Computed values

CsY2TlSe4 (P-6m2, #187), (11-20) surface plane, t_film = 4.1 Å by PBEsol => ionization potential 5.19 eV
Mo2CuAl3 (P63/mmc, #194) by revTPSS (remark: doubtful: it includes the strain energy of another functional's geometry) => energy of formation -0.20 eV per atom
NbMo6 (R-3, #148), neutral interstitial O, supercell of 35 atoms, under niobium-rich conditions by r2SCAN => defect formation energy -0.28 eV
La5NS4 (I4/mmm, #139) by WC (remark: doubtful: it includes the strain energy of another functional's geometry) => energy of formation -2.11 eV per atom
TaNb2VN4 (P-6m2), Cr substituting for V, 1 in 4 by r2SCAN => substitution energy 1.97 eV
scrutinyite (PbO2), Cl atom occupying an O lattice site, 1 of 16 replaced by r2SCAN => lattice constant a 5.099 Å, lattice constant b 6.120 Å, lattice constant c 5.595 Å, mean distance from the doped site to its 3 nearest neighbours 2.579 Å, change in volume per atom 6.030 %
Li2Sc2TiRu3O12 (P1, #1) by PBEsol => density of states within about 0.4 eV of the Fermi level 0.499 states/eV per atom, spin polarisation near the Fermi level -19.13 %, largest spin moment on one atom 1.133 μB
Rh2Ni (Pmmn, #59), (0 0 1) surface plane, t_film = 15.5 Å by HSE06 => density of states within about 0.2 eV of the Fermi level 0.463 states/eV per atom, spin polarisation near the Fermi level -23.56 %, largest spin moment on one atom 1.316 μB